First-principles data

| Crystal | Symmetry | Case | Method | Remark | Defect formation energy [eV] |
|---|---|---|---|---|---|
| NiCo2Te4 | #141 | neutral cobalt-site vacancy, 28-atom supercell, referenced to the pure elements | SevenNet-0 (machine-learned potential) | - | 0.20 |
| β-TeI | C2/m | neutral Te vacancy (3-fold site), 24-atom cell, I-rich | PBEsol+D3 | doubtful: it includes the strain energy of another functional's geometry | -0.05 |
| Ga4PAs2Sb | P-4m2 | neutral Sb vacancy, 32-atom cell, from the pure elements | vdW-DF-C09 | doubtful: it includes the strain energy of another functional's geometry | 2.27 |
| LaRhGa3 | I4mm | neutral La-on-Ga antisite (5-fold site), 25-atom cell, from the pure elements | r2SCAN+D3(BJ)-ATM | - | 1.24 |
| InGaN2 | #38 | neutral gallium-site vacancy (site 2 of 2), 32-atom supercell, referenced to the pure elements | HSE06 | - | 7.51 |
| Ga2AlAs2Sb | #6 | neutral arsenic-site vacancy (site 2 of 4), 24-atom supercell, referenced to the pure elements | HSE06 | doubtful: it includes the strain energy of another functional's geometry | 3.98 |
| HfVPd3Te10 | #1 | neutral tellurium-site vacancy (site 5 of 10), 30-atom supercell, referenced to the pure elements | r2SCAN | doubtful: it includes the strain energy of another functional's geometry | 1.29 |
| Ta5Ni4P4 | P-1 | neutral Ta vacancy (11-fold site), 26-atom cell, from the pure elements | HSE06 | doubtful: it includes the strain energy of another functional's geometry | 2.72 |
| Cd8S3Se3Te2 | #6 | neutral selenium on the sulfur site (site 1 of 2), 32-atom supercell, referenced to the pure elements | vdW-DF2 | doubtful: it includes the strain energy of another functional's geometry | 0.53 |
| La2Ir3PdAl4 | #115 | neutral aluminum self-interstitial, 40-atom supercell, referenced to the pure elements | r2SCAN+SOC | doubtful: it includes the strain energy of another functional's geometry | 2.31 |
| Cd3ZnSTe3 | #38 | neutral tellurium on the sulfur site, 32-atom supercell, referenced to the pure elements | r2SCAN+rVV10 | - | 0.17 |
| SrCaGaSi | #38 | neutral strontium-site vacancy, 28-atom supercell, referenced to the pure elements | PET-OMAD-S (machine-learned potential) | - | 2.46 |
| Sr5Ga2Al3Sn | #187 | neutral aluminum on the gallium site, 33-atom supercell, referenced to the pure elements | r2SCAN+SOC | doubtful: it includes the strain energy of another functional's geometry | 0.56 |
| Rh3Zn | #139 | neutral interstitial oxygen atom, Zn-rich limit, 32-atom supercell | r2SCAN+D3(BJ)-ATM | - | 1.35 |
| Na2PdH4 | #139 | neutral interstitial oxygen atom, 28-atom supercell, referenced to the pure elements | LDA | doubtful: it includes the strain energy of another functional's geometry | -3.04 |
| Zr2FeSi2 | #12 | neutral iron on the silicon site (9-fold site), 30-atom supercell, referenced to the pure elements | HSE06 | doubtful: it includes the strain energy of another functional's geometry | -0.48 |
| Ba3Ti2MnO9 | P-3m1 | neutral O vacancy (next to 2 Ti), 45-atom cell, from the pure elements | vdW-DF2 | doubtful: it includes the strain energy of another functional's geometry | 4.52 |
| Sr2ZrSnO6 | C2/m | neutral Zr-on-Sr antisite, 30-atom cell, from the pure elements | HSE06 | doubtful: it includes the strain energy of another functional's geometry | 2.05 |
| YRu2Zn2C | P4/mmm | neutral H interstitial, 24-atom cell, from the pure elements | LDA | doubtful: it includes the strain energy of another functional's geometry | -0.34 |
| BaThP2O8 | #15 | neutral thorium-site vacancy, 48-atom supercell, referenced to the pure elements | PBEsol | - | 18.58 |
| Au9Ag2Sn | #123 | neutral tin on the silver site, 24-atom supercell, referenced to the pure elements | r2SCAN+SOC | doubtful | 0.33 |
| Pb6Sn2Se3Te5 | #38 | neutral selenium on the lead site (next to 5 Se and 1 Te), 32-atom supercell, referenced to the pure elements | optB86b-vdW | doubtful: it includes the strain energy of another functional's geometry | 2.32 |
| Si8C7Ge | #216 | neutral carbon self-interstitial, 64-atom supercell, referenced to the pure elements | LDA | doubtful: it includes the strain energy of another functional's geometry | 4.25 |
| In3AlP2As2 | #156 | neutral phosphorus on the aluminum site, 32-atom supercell, referenced to the pure elements | SCAN+rVV10 | doubtful: it includes the strain energy of another functional's geometry | 2.86 |
| GaSI | Pmn21 | neutral I vacancy, 36-atom cell, from the pure elements | MACE-MPA-0+D3(BJ) (machine-learned potential) | - | 1.59 |
| Hf3TiS5Se3 | - | neutral selenium-site vacancy (site 3 of 3) in a sheet, 36-atom supercell, referenced to the pure elements | r2SCAN | doubtful | 2.86 |
| SrGe2 | #166 | neutral strontium-site vacancy, Ge-rich limit, 24-atom supercell | HSE06 | doubtful: it includes the strain energy of another functional's geometry | 1.29 |
| AcTlI | - | neutral thallium on the iodine site in a sheet, 24-atom supercell, referenced to the pure elements | PBEsol | - | 4.02 |
| WMo3S4Se4 | #25 | neutral selenium on the molybdenum site (site 1 of 3), 24-atom supercell, referenced to the pure elements | r2SCAN+rVV10 | - | 6.16 |
| YbAl2Ge2 | P-3m1 | neutral Al interstitial, 30-atom cell, from the pure elements | r2SCAN-L | doubtful: it includes the strain energy of another functional's geometry | 2.05 |
| Ge7C | #215 | neutral germanium-site vacancy (next to 4 Ge), C-rich limit, 32-atom supercell | rSCAN | doubtful: it includes the strain energy of another functional's geometry | 1.91 |
| TiAl6 | #12 | neutral aluminum-site vacancy (next to 10 Al and 2 Ti), Ti-rich limit, 56-atom supercell | HSE06 | doubtful: it includes the strain energy of another functional's geometry | 1.27 |